DFT (LDA) run on anatase-type ZrO2 in I41/amd, (001) surface, 5.4 Å film (remark: doubtful: it includes the strain energy of another functional's geometry) finished: surface energy = 1.5 J/m2; vs experiment: ZrO2 (monoclinic, P21/c): mean surface energy 2.9 J/m² (surface enthalpy, hydrated surface, averaged over facets, calorimetry on nanoparticles)
DFT-PBEsol run on TaVC₂ in R3̄m, point defect Pb_Ta, 1/7 substitution finished: substitution energy = 8.5 eV
PBEsol+D3 run on BaCd₂CSe in P3m1, point defect I_Se, -1% biaxial strain in the (0001) plane (indexed on the ordered cell), 1 in 6 (remark: doubtful) finished: net spin moment of the cell = 0.004 μB, largest spin moment on one atom = 0.000 μB
DFT (r2SCAN) run on AgBiMo₂O₈ in I4̄ (remark: doubtful) finished: hole mass (harmonic mean over directions) = 5.834 m_e
HSE06+D3(BJ) run on Sb₄Se₃Te₃ in C2/m, free-standing 2D crystal, layer count 2 finished: calculated smallest direct gap = 0.688 eV
HSE06@PBE run on InGaAlP₃(010) surface in Imm2, 4.0 Å thick finished: calculated smallest direct gap = 2.478 eV
PBE+D3(BJ) run on ScNbS₄ in P2/m finished: lattice constant a = 5.552 Å, lattice constant b = 3.487 Å, lattice constant c = 6.139 Å, density = 3.717 g/cm³, mean distance to the nearest neighbour = 2.459 Å, β of the conventional cell = 90.08 °
DFT (LDA) run on V₂ON in P4/mmm finished: calculated band gap = 0.0 eV
DFT-PBE run on Hf₅Zr₂NbN₈ in Pm finished: density of states within about 0.4 eV of the Fermi level = 0.305 states/eV per atom
DFT-PBE run on In₃Ga₃P₅Sb in Pm finished: density = 4.592 g/cm³, mean distance to the nearest neighbour = 2.474 Å, lattice constant a = 7.183 Å, lattice constant b = 4.133 Å, lattice constant c = 10.11 Å, β of the conventional cell = 90.56 °
DFT-PBEsol run on VGeSn(010) surface in Fdd2, 9.0 Å thick finished: net moment = 0.3 μB/atom
DFT (r2SCAN) run on Mo₃CrN₄(101̄0) surface in P3̄m1, 7.4 Å thick (remark: doubtful) finished: work function = 4.7 eV